rev-vdW-DF2 run on SiMe2(NMe2)2 adsorbed on bare Ir(111), molecularly adsorbed at 0.98 per nm² finished: closest bonding distance of adsorbate N to surface Ir = 2.30 Å